Computed values

Formula  Case  Theory  d$_{min}$(Ag-Al) at the Ag solute [Å]  d$_{min}$(Ag-Rh) at the Ag solute [Å]  Voronoi volume of the Ag solute [Å^3]
Ag substituting for Rh at the Σ3 (111)[1$\bar{1}$0] symmetric tilt grain boundary in RhAl with the CsCl structure  energetically preferred site, 0.61 nm² of boundary area per solute atom  r²SCAN  2.80  3.09  17.2